DFT results

tetragonal (P42/nmc) Hf0.5Zr0.5O2 with La on 6.25% of the cation sites and compensating vacancies on 1.56% of the O sites, stress-free, one quasi-random Hf15Zr15La2O63 cell
functional: r2SCAN+rVV10
remark: the tetragonal cell is distorted, and is tetragonal only on average
effective CN of La: 7.0
mean bond length of lanthanum atoms: 2.420 angstrom
effective CN of Hf: 6.4
mean bond length of hafnium atoms: 2.125 angstrom
effective CN of Zr: 6.8
mean bond length of zirconium atoms: 2.160 angstrom

antipolar Pbca Hf0.5Zr0.5O2 co-doped with 12.5% La and 6.25% Ce on the cation sublattice and charge-compensated by 3.12% vacancies on the O sublattice, stress-free, one quasi-random Hf13Zr13La4Ce2O62 cell
functional: r2SCAN+rVV10
remark: the antipolar phase is strongly distorted
effective CN of La: 7.0
mean bond length of lanthanum atoms: 2.418 angstrom
effective CN of Hf: 6.6
mean bond length of hafnium atoms: 2.134 angstrom
effective CN of Zr: 6.6
mean bond length of zirconium atoms: 2.150 angstrom

tetragonal (P42/nmc) HfO2 with La on 6.25% of the cation sites and Mo on 3.12% of the cation sites, stress-free, one quasi-random Hf29La2MoO64 cell
functional: r2SCAN+rVV10
remark: the tetragonal cell is distorted, and is tetragonal only on average
effective CN of La: 7.8
mean bond length of lanthanum atoms: 2.413 angstrom
effective CN of Hf: 6.6
mean bond length of hafnium atoms: 2.136 angstrom
effective CN of Mo: 4.8
mean bond length of molybdenum atoms: 1.866 angstrom

charge-compensated La-doped tetragonal HfO2 (P42/nmc) with La on 12.5% of cation sites and vacancies on 3.12% of O sites, stress-free, one quasi-random Hf28La4O62 cell
functional: r2SCAN+rVV10
remark: the tetragonal cell is distorted, and is tetragonal only on average; nearer to cubic than to tetragonal
effective CN of La: 7.6
mean bond length of lanthanum atoms: 2.440 angstrom
effective CN of Hf: 6.7
mean bond length of hafnium atoms: 2.138 angstrom
effective CN of O: 3.3
mean bond length of oxygen atoms: 2.155 angstrom

perovskite-phase SrTiO3 with La occupying 1 of the Sr sites and Al occupying 1 of the Ti sites in 4 formula units, lowest arrangement found, (001) film clamped to the lattice of SrRuO3, space group P1
functional: r2SCAN+rVV10
remark: not checked against measurements; for one orientation of the dopants
effective coordination number (ECN) of lanthanum: 10.9
max. La displacement from ideal site: 0.10 angstrom
avg. bond distance for Ti: 1.954 angstrom
length of the shortest bond to any titanium atom: 1.913 angstrom
effective coordination number (ECN) of titanium: 6
max. Ti displacement from ideal site: 0.04 angstrom

La/Nb co-doped orthorhombic Pbcn HfO2 with 6.25% La and 6.25% Nb on the cation sites, stress-free, one quasi-random Hf28La2Nb2O64 cell
functional: r2SCAN+rVV10
effective CN of La: 6.3
mean bond length of lanthanum atoms: 2.375 angstrom
effective CN of Hf: 5.8
mean bond length of hafnium atoms: 2.083 angstrom
effective CN of Nb: 5.4
mean bond length of niobium atoms: 1.982 angstrom

charge-compensated La-doped tetragonal Hf0.5Zr0.5O2 (P42/nmc) with La on 6.25% of cation sites and vacancies on 1.56% of O sites, clamped to the polar phase's (111) plane at +3% biaxial strain, in its own lowest orientation, one quasi-random Hf15Zr15La2O63 cell
functional: r2SCAN+rVV10
remark: the tetragonal cell is distorted, and is tetragonal only on average
effective CN of La: 7.0
mean bond length of lanthanum atoms: 2.431 angstrom
effective CN of Hf: 6.4
mean bond length of hafnium atoms: 2.132 angstrom
effective CN of Zr: 6.5
mean bond length of zirconium atoms: 2.159 angstrom

monoclinic (P21/c) Hf0.5Zr0.5O2 with La on 3.12% of the cation sites, Al on 3.12% of the cation sites and compensating vacancies on 1.56% of the O sites, stress-free, one quasi-random Hf15Zr15LaAlO63 cell
functional: r2SCAN+rVV10
effective CN of La: 5.9
mean bond length of lanthanum atoms: 2.367 angstrom
effective CN of Hf: 6.6
mean bond length of hafnium atoms: 2.121 angstrom
effective CN of Zr: 6.6
mean bond length of zirconium atoms: 2.137 angstrom

La,Al-codoped t-HfO2 (P42/nmc) with 3.12% La and 3.12% Al on the cation sublattice and 1.56% of O sites vacant for charge compensation, stress-free, one quasi-random Hf30LaAlO63 cell
functional: r2SCAN+rVV10
remark: the tetragonal cell is distorted, and is tetragonal only on average
effective CN of La: 8.9
mean bond length of lanthanum atoms: 2.515 angstrom
effective CN of Hf: 6.7
mean bond length of hafnium atoms: 2.134 angstrom
effective CN of Al: 4.5
mean bond length of aluminum atoms: 1.860 angstrom

Pca2_1 ZrO2:(La,Ge) with 12.5% La and 6.25% Ge on the cation sublattice and 3.12% charge-compensating V_O on the O sublattice, stress-free, one quasi-random Zr26La4Ge2O62 cell
functional: r2SCAN+rVV10
remark: the polar phase is strongly distorted; a more distorted form of the stress-free polar phase is lower
effective CN of La: 6.8
mean bond length of lanthanum atoms: 2.413 angstrom
effective CN of Zr: 6.3
mean bond length of zirconium atoms: 2.134 angstrom
effective CN of Ge: 4.4
mean bond length of germanium atoms: 1.825 angstrom

polar orthorhombic (Pca21) ZrO2 with La on 6.25% of the cation sites and compensating vacancies on 1.56% of the O sites, (001) film at 0% biaxial strain, one quasi-random Zr30La2O63 cell
functional: r2SCAN+rVV10
effective CN of La: 6.6
mean bond length of lanthanum atoms: 2.396 angstrom
effective CN of Zr: 6.6
mean bond length of zirconium atoms: 2.144 angstrom
effective CN of O: 3.3
mean bond length of oxygen atoms: 2.149 angstrom

monoclinic (P21/c) HfO2 with La on 3.12% of cation sites and F on 1.56% of anion sites, stress-free, one quasi-random Hf31LaO63F cell
functional: r2SCAN+rVV10
effective CN of La: 6.8
mean bond length of lanthanum atoms: 2.340 angstrom
effective CN of Hf: 6.7
mean bond length of hafnium atoms: 2.128 angstrom
effective CN of O: 3.4
mean bond length of oxygen atoms: 2.132 angstrom

La/Ta co-doped orthorhombic Pbcn HfO2 with 3.12% La and 3.12% Ta on the cation sites, stress-free, one quasi-random Hf30LaTaO64 cell
functional: r2SCAN+rVV10
effective CN of La: 6.0
mean bond length of lanthanum atoms: 2.353 angstrom
effective CN of Hf: 5.8
mean bond length of hafnium atoms: 2.081 angstrom
effective CN of Ta: 5.7
mean bond length of tantalum atoms: 1.990 angstrom

tetragonal P42/nmc HfO2 with La and Nb substituting 12.5% and 12.5% of the cations, respectively, stress-free, one quasi-random Hf24La4Nb4O64 cell
functional: r2SCAN+rVV10
remark: the tetragonal cell is distorted, and is tetragonal only on average
effective CN of La: 7.9
mean bond length of lanthanum atoms: 2.426 angstrom
effective CN of Hf: 6.6
mean bond length of hafnium atoms: 2.142 angstrom
effective CN of Nb: 4.4
mean bond length of niobium atoms: 1.923 angstrom

non-polar orthorhombic (Pbcn) HfO2 with La on 6.25% of the cation sites and compensating vacancies on 1.56% of the O sites, with the dopants filling adjacent cation planes in turn, normal to the polar phase's c axis, stress-free, Hf30La2O63 cell
functional: r2SCAN+rVV10
effective CN of La: 5.5
mean bond length of lanthanum atoms: 2.361 angstrom
effective CN of Hf: 5.8
mean bond length of hafnium atoms: 2.082 angstrom
effective CN of O: 2.9
mean bond length of oxygen atoms: 2.088 angstrom

P21/c-phase ZrO2 with 3.12% of cation sites La, 3.12% of cation sites Al and 1.56% of O sites vacant to compensate charge, stress-free, one quasi-random Zr30LaAlO63 cell
functional: r2SCAN+rVV10
effective CN of La: 5.9
mean bond length of lanthanum atoms: 2.368 angstrom
effective CN of Zr: 6.6
mean bond length of zirconium atoms: 2.137 angstrom
effective CN of Al: 5.5
mean bond length of aluminum atoms: 1.963 angstrom

perovskite-phase SrTiO3 with La occupying 1 of the Sr sites and Al occupying 1 of the Ti sites in 4 formula units, lowest arrangement found, (001) film at +2% biaxial strain, space group P1
functional: r2SCAN+rVV10
remark: not checked against measurements; for one orientation of the dopants
effective coordination number (ECN) of lanthanum: 10.8
max. La displacement from ideal site: 0.11 angstrom
avg. bond distance for Ti: 1.955 angstrom
length of the shortest bond to any titanium atom: 1.898 angstrom
effective coordination number (ECN) of titanium: 5.9
max. Ti displacement from ideal site: 0.08 angstrom

(La, H) co-doped anatase TiO2 (1 La_Ti + 1 H_i in 8 f.u.), lowest arrangement found, stress-free, space group P1
functional: r2SCAN+rVV10
remark: not checked against measurements
effective coordination number (ECN) of lanthanum: 5.7
max. La displacement from ideal site: 0.13 angstrom
max. O displacement from ideal site: 0.96 angstrom
avg. bond distance for H: 0.977 angstrom
length of the shortest bond to any hydrogen atom: 0.977 angstrom
effective coordination number (ECN) of hydrogen: 1

tetragonal (P42/nmc) ZrO2 with La on 3.12% of the cation sites and F on 1.56% of the anion sites, stress-free, one quasi-random Zr31LaO63F cell
functional: r2SCAN+rVV10
effective CN of La: 7.8
mean bond length of lanthanum atoms: 2.404 angstrom
effective CN of Zr: 6.6
mean bond length of zirconium atoms: 2.153 angstrom
effective CN of O: 3.3
mean bond length of oxygen atoms: 2.157 angstrom

t-phase ZrO2 (P42/nmc) doped with 12.5% La (cation-site basis) and 6.25% F (anion-site basis), stress-free, one quasi-random Zr28La4O60F4 cell
functional: r2SCAN+rVV10
remark: the tetragonal cell is distorted, and is tetragonal only on average
effective CN of La: 7.9
mean bond length of lanthanum atoms: 2.431 angstrom
effective CN of Zr: 6.6
mean bond length of zirconium atoms: 2.152 angstrom
effective CN of F: 2.7
mean bond length of fluorine atoms: 2.229 angstrom

monoclinic (P21/c) ZrO2 with La on 6.25% of the cation sites, Ge on 3.12% of the cation sites and compensating vacancies on 1.56% of the O sites, stress-free, one quasi-random Zr29La2GeO63 cell
functional: r2SCAN+rVV10
effective CN of La: 6.6
mean bond length of lanthanum atoms: 2.372 angstrom
effective CN of Zr: 6.6
mean bond length of zirconium atoms: 2.140 angstrom
effective CN of Ge: 4.4
mean bond length of germanium atoms: 1.843 angstrom

antipolar Pbca HfO2 co-doped with 6.25% La and 6.25% Y on the cation sublattice and charge-compensated by 3.12% vacancies on the O sublattice, stress-free, one quasi-random Hf28La2Y2O62 cell
functional: r2SCAN+rVV10
effective CN of La: 6.5
mean bond length of lanthanum atoms: 2.405 angstrom
effective CN of Hf: 6.5
mean bond length of hafnium atoms: 2.126 angstrom
effective CN of Y: 6.8
mean bond length of yttrium atoms: 2.274 angstrom

tetragonal P42/nmc Hf0.5Zr0.5O2 with La and Ta substituting 3.12% and 3.12% of the cations, respectively, stress-free, one quasi-random Hf15Zr15LaTaO64 cell
functional: r2SCAN+rVV10
effective CN of La: 7.8
mean bond length of lanthanum atoms: 2.395 angstrom
effective CN of Hf: 6.5
mean bond length of hafnium atoms: 2.136 angstrom
effective CN of Zr: 6.6
mean bond length of zirconium atoms: 2.151 angstrom

perovskite-phase CaTiO3 with La occupying 4 of the Ca sites and Ga occupying 4 of the Ti sites in 8 formula units, one quasi-random cell, stress-free, space group P1
functional: r2SCAN+rVV10
remark: not checked against measurements
effective coordination number (ECN) of lanthanum: 8.6
max. La displacement from ideal site: 0.19 angstrom
avg. bond distance for Ti: 1.949 angstrom
length of the shortest bond to any titanium atom: 1.875 angstrom
effective coordination number (ECN) of titanium: 5.9
max. Ti displacement from ideal site: 0.07 angstrom

P21/c-phase HfO2 with 6.25% of cation sites La, 6.25% of cation sites Sc and 3.12% of O sites vacant to compensate charge, stress-free, one quasi-random Hf28La2Sc2O62 cell
functional: r2SCAN+rVV10
effective CN of La: 6.9
mean bond length of lanthanum atoms: 2.403 angstrom
effective CN of Hf: 6.5
mean bond length of hafnium atoms: 2.123 angstrom
effective CN of Sc: 5.7
mean bond length of scandium atoms: 2.111 angstrom

Pca2_1 ZrO2:(La,Ti) with 12.5% La and 6.25% Ti on the cation sublattice and 3.12% charge-compensating V_O on the O sublattice, stress-free, one quasi-random Zr26La4Ti2O62 cell
functional: r2SCAN+rVV10
remark: the polar phase is strongly distorted
effective CN of La: 7.4
mean bond length of lanthanum atoms: 2.429 angstrom
effective CN of Zr: 6.5
mean bond length of zirconium atoms: 2.143 angstrom
effective CN of Ti: 5.1
mean bond length of titanium atoms: 1.949 angstrom

polar orthorhombic (Pca21) ZrO2 with La on 12.5% of the cation sites and compensating vacancies on 3.12% of the O sites, with the dopants clustered on neighbouring sites, stress-free, Zr28La4O62 cell
functional: r2SCAN+rVV10
remark: the polar phase is strongly distorted
effective CN of La: 6.8
mean bond length of lanthanum atoms: 2.405 angstrom
effective CN of Zr: 6.4
mean bond length of zirconium atoms: 2.142 angstrom
effective CN of O: 3.2
mean bond length of oxygen atoms: 2.156 angstrom

La,Ce-codoped t-HfO2 (P42/nmc) with 6.25% La and 3.12% Ce on the cation sublattice and 1.56% of O sites vacant for charge compensation, stress-free, one quasi-random Hf29La2CeO63 cell
functional: r2SCAN+rVV10
remark: the tetragonal cell is distorted, and is tetragonal only on average
effective CN of La: 7.9
mean bond length of lanthanum atoms: 2.443 angstrom
effective CN of Hf: 6.7
mean bond length of hafnium atoms: 2.136 angstrom
effective CN of Ce: 7.5
mean bond length of cerium atoms: 2.334 angstrom

La,Ce-codoped t-HfO2 (P42/nmc) with 12.5% La and 6.25% Ce on the cation sublattice and 3.12% of O sites vacant for charge compensation, stress-free, one quasi-random Hf26La4Ce2O62 cell
functional: r2SCAN+rVV10
remark: the tetragonal cell is distorted, and is tetragonal only on average
effective CN of La: 7.3
mean bond length of lanthanum atoms: 2.432 angstrom
effective CN of Hf: 6.6
mean bond length of hafnium atoms: 2.135 angstrom
effective CN of Ce: 7.1
mean bond length of cerium atoms: 2.320 angstrom

La/Nb co-doped orthorhombic Pbcn HfO2 with 3.12% La and 3.12% Nb on the cation sites, stress-free, one quasi-random Hf30LaNbO64 cell
functional: r2SCAN+rVV10
effective CN of La: 6.0
mean bond length of lanthanum atoms: 2.355 angstrom
effective CN of Hf: 5.8
mean bond length of hafnium atoms: 2.081 angstrom
effective CN of Nb: 5.6
mean bond length of niobium atoms: 1.986 angstrom

La,W-codoped polar orthorhombic HfO2 (Pca2₁) with 12.5% La and 6.25% W on the cation sites, stress-free, one quasi-random Hf26La4W2O64 cell
functional: r2SCAN+rVV10
effective CN of La: 6.8
mean bond length of lanthanum atoms: 2.380 angstrom
effective CN of Hf: 6.5
mean bond length of hafnium atoms: 2.130 angstrom
effective CN of W: 5.3
mean bond length of tungsten atoms: 1.914 angstrom

monoclinic (P21/c) Hf0.5Zr0.5O2 with La on 6.25% of the cation sites, Si on 3.12% of the cation sites and compensating vacancies on 1.56% of the O sites, stress-free, one quasi-random Zr15Hf14La2SiO63 cell
functional: r2SCAN+rVV10
effective CN of La: 6.4
mean bond length of lanthanum atoms: 2.369 angstrom
effective CN of Hf: 6.4
mean bond length of hafnium atoms: 2.116 angstrom
effective CN of Zr: 6.5
mean bond length of zirconium atoms: 2.137 angstrom